DFT results

1. anatase TiO2 in I41/amd, F on O's site next to Mg on Ti's site, charge -1, atom: Ti with 5 O at 1.83 to 2.03 Å and 1 F at 2.07 Å, 2.1 Å from the defect: HSE06 ΔSCF on r2SCAN geometries (remark: such values missed their lab check, which had only other elements) Ti 2p XPS chemical shift relative to the defect-free host -0.14 eV
2. TiN(001)/a-HfO2/TiN(001) MIM structure, Ti atom (bonded to 5 N at 2.03 to 2.12 Å; 2.2 Å from the defect's centre; 2.1 Å into the electrode from the electrode's outer plane) at an N vacancy (4.2 Å into the electrode from the electrode's outer plane) in a stack: PBEsol ΔSCF on r2SCAN geometries (remark: atoms' shifts narrowly missed their lab check; one small model of the interface; the stack has a lower, rebuilt form) Ti 2p core-level shift relative to the same atom in the defect-free structure -0.27 eV, initial-state term of ΔEB(Ti 2p) relative to the same atom in the defect-free model -0.31 eV, final-state contribution to the Ti 2p core-level shift relative to the same atom without the defect 0.04 eV